Computed values

Within LDA, a neutral missing Br atom (Va_{Br}) in Br6 Li1 Rb2 V1 [P3̄m1] (30-atom cell) is found to have a density of states within about 0.4 eV of the Fermi energy of 0.409 states/eV per atom, a spin polarization around the Fermi energy of 100 %, a M_tot per cell of 7 μB and a highest spin moment of any atom of 2.348 μB.
A neutral missing Ni atom (VNi) in Ni1 Pb3 Y5 [P6₃/mcm] (36-atom cell) was studied in BLYP, where its density of states within about 0.4 eV of the Fermi energy equals 0.752 states/eV per atom.